Simulation summary

RbCa2Cl5 [Immm] by DFT-PBEsol → Voigt–Reuss–Hill shear modulus 13.56 GPa, polycrystalline Young's modulus (Hill) 34.98 GPa, Poisson's ratio (Hill) 0.290, polycrystalline longitudinal sound velocity 4.118 km/s, polycrystalline shear wave velocity 2.239 km/s
CoPtNi2 [P4mm], Al substituting for Pt, 1 in 8 by DFT-r2SCAN → electronic density of states near the Fermi level (within about 0.4 eV) 1.002 states/eV per atom, spin polarization near the Fermi level -67.78 %, total spin magnetic moment of the cell 28.76 μB, highest spin moment of any atom 2.041 μB
Y5Ge6 [Cmmm, orthorhombic], Sn replacing Ge (9-fold site), 1-in-18 replacement by DFT-r2SCAN → substitutional energy 0.48 eV
Co5Al [P-62m], (10-10) surface, 7.4 Å film by EAM (force field) → E_surf 2.26 J m⁻²